DFT results

Compound & Symmetry & Method & Remark & Magnetic moment [μB/atom] \\
\hline
BaCuInF7 & C2/c & r²SCAN+U & the magnetic order is undecided & 0.10 \\